First-principles data

compound  symmetry  case  theory  remark  result
PdNi<sub>5</sub>  No. 187  (11-20) surface plane, 5.1 Å film  DFT (r2SCAN)  -  D(E) averaged from about 0.2 eV below to about 0.2 eV above E<sub>F</sub> 0.912 states/eV per atom; spin polarisation of the electronic states near the Fermi level -64.41 %; largest on-site spin moment 1.018 Bohr magnetons
Sc<sub>4</sub>IrZn<sub>3</sub>  No. 123  point defect W<sub>Sc</sub>, 1 in 16  DFT (r2SCAN)  -  D(E) averaged from about 0.4 eV below to about 0.4 eV above E<sub>F</sub> 0.547 states/eV per atom
NaLiInGaS<sub>4</sub>  No. 82  -  PBEsol+D3  -  reciprocal of the direction-averaged inverse hole effective mass 0.878 mₑ
Zr<sub>4</sub>PtSi  No. 124  point defect Ta<sub>Zr</sub>, 12.5% Ta  HSEsol  -  D(E) averaged from about 0.4 eV below to about 0.4 eV above E<sub>F</sub> 0.642 states/eV per atom
ScPd<sub>2</sub>Sn  No. 194  (10-10) surface plane, 3.9 Å film  r2SCAN+SOC  -  work function 3.9 eV
CuAl<sub>2</sub>O<sub>4</sub>  No. 70  point defect Ge<sub>Cu</sub>, 1 in 4  DFT (r2SCAN)  doubtful: the cells may differ in a second way, such as a distortion that only some of them made, so their differences needn't come from the stated change  D(E) averaged from about 0.4 eV below to about 0.4 eV above E<sub>F</sub> 0.249 states/eV per atom
Sr3CoIrO6  R-3c  Rh substituting for Ir, 1 in 4  DFT (PBEsol)  -  D(E) averaged from about 0.4 eV below to about 0.4 eV above E<sub>F</sub> 0.476 states/eV per atom; spin polarisation of the electronic states near the Fermi level -52.02 %; total spin moment per cell 15.89 Bohr magnetons; largest on-site spin moment 2.658 Bohr magnetons
FeAg<sub>5</sub>PdCu<sub>2</sub>  No. 42  -  EAM (force field)  -  bulk modulus B<sub>0</sub> 118 GPa